formula & space group & theory & D(E_F) with spin-orbit interaction [per eV per atom] & spin-orbit-corrected cohesive energy E_coh [eV/atom] \\
\hline
PtIrCr & No. 107 & DFT-r2SCAN & 0.56 & 5.28 \\
Pt5IrNi2 & No. 55 & DFT-r2SCAN & 1.13 & 5.20 \\